Computed values

## Ti4C2AsP(11-20) (P-6m2), 6.3 Å thick layer
r2SCAN meta-GGA results
calculated E_gap: 0.0 eV

## BaSbAs (P21/m), (010) surface, 4.3 Å film
r2SCAN meta-GGA results
workfunction: 3.9 eV

## KP (P212121), (100) surface, 12.0 Å film
MS-PBEl results
electron affinity χ: 2.3 eV

## Ti2Pt2Se5Te3 (P3m1)
rVV10 results
a: 3.843 Å
length of lattice vector c: 22.91 Å

## YLu3Sc4In4O2 (Amm2)
r2SCAN meta-GGA results
average Lu nearest-neighbor distance: 2.572 Å

## Cr3Si-type Nb3Rh, Li-for-Nb substitution, substitution level 1/24
HSE06 hybrid DFT results
substitutional energy: 1.5 eV

## In4Ga3As6Sb (R3m), neutral In-site vacancy (site 4 of 4), 42-atom simulation cell, with respect to the elemental phases
GGA-PBEsol results
remark: doubtful
E_form: 2.9 eV

## Hf6CoZn2 (P-62m)
GGA-PBEsol results
B0: 122 GPa

## Ba5Sn2Bi (I4/mcm)
DFT-LDA results
DOS near EF (about ±0.4 eV): 0.461 states/eV per atom

## CaMg11Pd (C2/m), neutral Mg vacancy (next to 1 Ca, 12 Mg and 1 Pd), 52-atom cell
HISS results
DOS near EF (about ±0.4 eV): 0.397 states/eV per atom

## 6H-SiC, Se-for-Si substitution (site 3 of 3), substitution level 1/24
r2SCAN meta-GGA results
a: 3.095 Å
length of lattice vector c: 15.17 Å
avg. dopant–NN distance (4 neighbors): 2.066 Å
relative change in volume per atom: 1.498 %

## Zr3Ti3SiAs2(10-10) (P-62m), 17.9 Å thick layer
GGA-PBEsol results
calculated E_gap: 0.0 eV